First-principles data

crystal, symmetry, case, method, remark, atomic volume [Å^3/atom]
LaInSe2, No. 4, -, HSE06, -, 28.0
Fr2CuAgTiS4, No. 21, -2% uniaxial strain along [010], SCAN+rVV10, -, 26.4
MgAgGaSe3, No. 8, -, optB86b-vdW, -, 25.6
BaMoPO6, No. 149, -, PBEsol+U, not the ground state, 13.6